ThScAu$_2$InSn (I-4) / r²SCAN / enthalpy of formation -0.7 eV per atom
Th$_2$BC (Cmcm) / r²SCAN / enthalpy of formation -0.3 eV per atom
scheelite-type holmium orthovanadate / r²SCAN / enthalpy of formation -3.3 eV per atom
CoP2 (Pa-3) / r²SCAN / enthalpy of formation -0.3 eV per atom
ZrRuP$_2$ (Pnma) / r2SCAN+rVV10 / enthalpy of formation -1.0 eV per atom
In2AsN (P21) / r2SCAN+rVV10 / enthalpy of formation -0.2 eV per atom
Mn$_7$Ge$_3$ (I4/mmm) / r2SCAN+rVV10 / enthalpy of formation -0.2 eV per atom
CoAlO$_3$ (R-3) / r2SCANh / enthalpy of formation -2.3 eV per atom